Simulation summary

PBE gives Pb2ZrTiO6 [P4/mmm] (at 9 GPa) (remark: doubtful) an average electron effective mass of 0.75 m0. RPBE gives Mn2P2O7 [P21/c] (+1.6% biaxial strain in the (001) plane, other dimensions held) (remark: not the ground state) an average electron effective mass of 3.64 m0. LAK gives orthorhombic Ca₃AsSb [Pmm2] (+1% biaxial strain in the (001) plane) an average electron effective mass of 0.78 m0. r²SCAN gives AuSi2N3 [Cmc21] (-1.2% biaxial strain in the (100) plane) an average electron effective mass of 1.49 m0. LDA gives tetragonal Pb₃ZnO₄ [P4mm] (remark: doubtful) an average electron effective mass of 0.45 m0. PBE gives BaCaTi2O6 [P4/mmm] (+1.6% uniaxial strain along [110], other dimensions held) an average electron effective mass of 0.61 m0. GFN1-xTB (tight binding) predicts that hexagonal MoWSe₄ [P-6m2] (-1% biaxial strain in the (0001) plane) has an average electron effective mass of 0.72 m0. PW91 predicts that rhombohedral PtSn₃S₇Se [R3m] (remark: doubtful) has an average electron effective mass of 0.52 m0. PBEsol gives pyrite-type CdSe₂ [Pa-3] an average electron effective mass of 0.38 m0. PBE predicts that monoclinic PbAu₂S₃ [Cc] has an average electron effective mass of 0.35 m0. PBE gives orthorhombic lithium orthotitanate [Cmcm] (+0.5% uniaxial strain along [001]) (remark: doubtful: the k-points may have missed a band edge, or a crossing of bands) an average electron effective mass of 5.40 m0. GLLB-SC predicts that tetragonal GeSi₅N₈ [I-4] (+1% biaxial strain in the (110) plane) has an average electron effective mass of 0.55 m0. PBE gives rhombohedral AgBS₂ [R3m] (remark: doubtful) an average electron effective mass of 0.18 m0. r²SCAN+D3(BJ) gives triclinic Be₄I₅Br₃ [P1] (-1.5% biaxial strain in the (001) plane, other dimensions held) an average electron effective mass of 0.84 m0. r²SCAN gives cubic perovskite potassium tantalum oxide (-4.5% uniaxial strain along [111], other dimensions held) (remark: doubtful: the result may have an error that comes from the set-up or the analysis) an average electron effective mass of 0.41 m0. In experiments on unstrained KTaO3 (perovskite, Pm-3m), the electron mass is 0.8 m_e (density-of-states, Seebeck coefficient). PBE gives Pb2ZrHfO6 [R3m] an average electron effective mass of 0.36 m0. PW91 gives cubic ZrO2 [Fm-3m] an average electron effective mass of 0.81 m0. PBEsol gives rhombohedral octalithium plumbate [R-3] (+1.6% uniaxial strain along [0001]) an average electron effective mass of 0.64 m0. LDA gives tetragonal ZnMgCl₄ [P-4m2] (+2% uniaxial strain along [110]) an average electron effective mass of 0.41 m0. PBE+D3(BJ) gives monoclinic Al₅GaP₆ [Cm] (remark: doubtful) an average electron effective mass of 0.34 m0. rev-vdW-DF2 predicts that tetragonal SnPbO₂ [P4mm] (+1.5% uniaxial strain along [110], other dimensions held) has an average electron effective mass of 0.29 m0. PW91 predicts that tetragonal ZnCdMg₂O₄ [P4mm] has an average electron effective mass of 0.25 m0. PBE predicts that monoclinic Y₂SiGeO₇ [Cm] has an average electron effective mass of 0.49 m0. revTPSS predicts that Si3GeN4SeO [P1] (remark: doubtful) has an average electron effective mass of 0.69 m0.